First-principles data

[hybrid DFT (HSE06)] Ba(AsF6)(BF4) [No. 62], (100) facet, terminated by 3 F, with F, As and 3 F beneath, from the bulk band edges: ionization energy = 12.27 eV
[DFT (r2SCAN)] (010) Ag2MgF8 surface [No. 14], F-terminated, with half a layer of F, AgF, half a layer of F and Mg beneath, from the bulk band edges: ionization energy = 9.51 eV
[DFT (r2SCAN)] (001) Sr2YbTaO6 surface [No. 14], O-terminated, with 2 Sr beneath, from the bulk band edges: ionization energy = 3.74 eV
[r²SCAN+rVV10] Sr2Ca2SbAsO [I4mm], (110) surface, ending in half a plane of Ca over Sr2SbAsO, from the bulk band edges: ionization energy = 2.70 eV
[r²SCAN+rVV10] (10-1) ammonium metaarsenite surface [No. 14], HAs-terminated, with HO2 beneath, from the bulk band edges: ionization energy = 5.28 eV
[hybrid DFT (HSE06)] (100) antimonyl chloride surface [No. 14], Cl-terminated, with Sb and Cl beneath, from the bulk band edges: ionization energy = 7.54 eV
[hybrid DFT (HSE06)] (10-11) GaAlO3 surface [No. 155], O-terminated, with Al beneath, from the bulk band edges: ionization energy = 9.18 eV
[hybrid DFT (HSE06)] Ba3Cr2MoO9 [P63/mmc], (11-20) surface, ending in 2 O over O, from the bulk band edges: ionization energy = 6.08 eV
[DFT (r2SCAN)] Ru2SeS3 [P21], (001) surface, ending in SeS over 2 Ru, from the bulk band edges: ionization energy = 5.32 eV
[hybrid DFT (HSE06)] (10-10) Na3Sr3GaP4 surface [No. 186], Sr-terminated, with 2 Na beneath, from the bulk band edges: ionization energy = 2.52 eV
[hybrid DFT (HSE06)] (010) Mg3ZnO4 surface [No. 65], MgZnO2-terminated, with Mg2O2 beneath, from the bulk band edges: ionization energy = 6.20 eV
[hybrid DFT (HSE06)] (201) BaPd2S4 surface [No. 11], terminated by S (out of 3 S), with S, 2 S (out of 3 S) and BaPd beneath, from the bulk band edges: ionization energy = 5.64 eV
[r²SCAN+U] (10-11) SrMgCoF6 surface [No. 163], F-terminated, with F and Co beneath, from the bulk band edges: ionization energy = 6.32 eV
[hybrid DFT (HSE06)] (11-20) GaAlN2 surface [No. 156], GaAlN2-terminated, with GaAlN2 beneath, from the bulk band edges: ionization energy = 6.51 eV
[hybrid DFT (HSE06)] (210) B1 magnesium sulfide surface, MgS-terminated, with MgS beneath, from the bulk band edges: ionization energy = 6.07 eV
[hybrid DFT (HSE06)] příbramite (copper antimony diselenide), (001) facet, Sb-terminated, with Se beneath, from the bulk band edges: ionization energy = 4.88 eV; vs experiment: CuSbSe2 (Pnma): ionisation energy 4.88 eV (hydrazine solution-processed film)
[hybrid DFT (HSE06)] (10-10) 14H-silicon carbide surface [No. 156], terminated by SiC (out of Si5C5), with Si3C3 (out of Si5C5) and Si4C4 beneath, from the bulk band edges: ionization energy = 6.22 eV; vs experiment: SiC (phase not stated): ionisation energy 6.46 eV (p-type; sum of electron affinity and band gap)
[DFT (r2SCAN)] (311) spinel CuFeCr4S8 surface, terminated by 2 S (out of 3 S), with S and Fe beneath, from the bulk band edges: ionization energy = 5.67 eV
[DFT (r2SCAN)] (10-11) MgB9N surface [No. 166], terminated by 3 B, with B beneath, from the bulk band edges: ionization energy = 5.20 eV
[DFT (r2SCAN)] (10-10) zinc sulphide surface [No. 186], Zn6S6-terminated, with Zn7S7 beneath, from the bulk band edges: ionization energy = 6.59 eV; vs experiment: ZnS (phase not stated): ionisation energy 7.5 eV (photothreshold)
[DFT (r2SCAN)] (0001) Sr2CuAgAs2 surface [No. 187], terminated by half a layer of Sr, with CuAs beneath, from the bulk band edges (remark: The ionisation energy lies outside the usual range, so it may be wrong): ionization energy = 1.48 eV
[hybrid DFT (HSE06)] (10-1) Ca2ZnAsN surface [No. 11], As-terminated, with CaZn beneath, from the bulk band edges: ionization energy = 3.75 eV
[hybrid DFT (HSE06)] (010) KGeON surface [No. 29], K-terminated, with O beneath, from the bulk band edges: ionization energy = 3.83 eV
[r²SCAN+U] (10-10) potassium nickel trichloride surface [No. 185], Cl-terminated, with KNiCl beneath, from the bulk band edges: ionization energy = 7.43 eV